Computed values

Within rev-vdW-DF2, Si2Cl6 adsorbed on Si-terminated CoSi2(111) precovered with 2.7 Me-amd per nm² (1.49 nm² cell, Me-amd: N,N'-dimethylacetamidinate) (remark: the layer has a lower arrangement that the search missed) is found to have a longest Cl-Si bond length within the adsorbate of 2.06 Å and a Si-Si bond length within the adsorbate of 2.34 Å.

a shorted capacitor of wurtzite Al0.67Sc0.33N (0001) between Ti-ended TiN(111) electrodes (8 cation planes thick, ordered alloy with zigzag chains of the rarer cation, rock-salt TiN strained to fit the film, abrupt single-domain model, with 1 N removed and 1 O added for each outermost cation at its top interface, polarized toward the top interface, planes counted from the interface that the polarization points away from) was studied in r2SCAN+rVV10 (remark: not checked against measurements; the electrode is strained by up to 5.6%), where its out-of-plane polar cation-anion offset in cation plane 7 equals 0.48 Å.